Simulation summary

Q: What does ωB97M-V//ωB97X-D3(BJ) give for the gas-phase dissociation Hf(OMe)4(CO)⁻ → Hf(OMe)3(CO)⁻ + OCH3 (remark: not checked against measurements)?
A: The reaction energy for dissociation at 0 K is 4.16 eV.

Q: What does ωB97M-V//ωB97X-D3(BJ) give for the fragmentation of gaseous RhCl₂Br⁺ to RhCl₂⁺ and a neutral Br atom (remark: not checked against measurements; a ground state's spin is unsure)?
A: The reaction energy for dissociation at 0 K is 1.75 eV.

Task: estimate the ωB97M-V//ωB97X-D3(BJ) result for the gas-phase dissociation BF3(OMe2)⁺ (in loosely held pieces) → BF2(OMe2) + F⁺ (remark: not checked against measurements).
Answer: reaction energy for dissociation at 0 K 14.74 eV

Q: What does ωB97M-V//ωB97X-D3(BJ) give for gas-phase Si–H bond cleavage in SiH⁻ yielding Si⁻ + H (remark: not checked against measurements)?
A: The reaction energy for dissociation at 0 K is 2.94 eV.

Q: What does ωB97M-V//ωB97X-D3(BJ) give for the gas-phase dissociation AlH(OH)2⁻ → AlH(OH) + OH⁻ (remark: not checked against measurements; the ion is at best metastable)?
A: The reaction energy for dissociation at 0 K is 3.73 eV.

Task: estimate the ωB97M-V//ωB97X-D3(BJ) result for the dissociation of Ir(CO)(NH₃)⁺ into Ir(NH₃) and CO⁺ in the gas phase (remark: not checked against measurements).
Answer: reaction energy for dissociation at 0 K 10.11 eV

Q: What does ωB97M-V//ωB97X-D3(BJ) give for the gas-phase dissociation ZnMe(NEtMe)⁺ → Zn(NEtMe) + CH3⁺ (remark: not checked against measurements)?
A: The reaction energy for dissociation at 0 K is 5.78 eV.

Task: estimate the ωB97M-V//ωB97X-D3(BJ) result for cleavage of free GeHBr₂⁺ into GeHBr and Br with the charge retained on the Br fragment (remark: not checked against measurements).
Answer: reaction energy for dissociation at 0 K 5.67 eV

Task: estimate the ωB97M-V//ωB97X-D3(BJ) result for the gas-phase dissociation InMe(tBu)⁺ → In(tBu)⁺ + CH3 (remark: not checked against measurements).
Answer: reaction energy for dissociation at 0 K 1.95 eV

Q: What does ωB97M-V//ωB97X-D3(BJ) give for gas-phase fragmentation of the NbO₂Br⁻ anion to NbO₂⁻ and atomic bromine (remark: not checked against measurements; spin-contaminated)?
A: The reaction energy for dissociation at 0 K is 4.79 eV.

Q: What does ωB97M-V//ωB97X-D3(BJ) give for the gas-phase dissociation TeH(OSiMe3)⁺ → Te(OSiMe3)⁺ + H (remark: not checked against measurements)?
A: The reaction energy for dissociation at 0 K is 2.49 eV.

Task: estimate the ωB97M-V//ωB97X-D3(BJ) result for the gas-phase dissociation SiF2(NEtMe)⁻ → SiF(NEtMe)⁻ + F (remark: not checked against measurements).
Answer: reaction energy for dissociation at 0 K 6.58 eV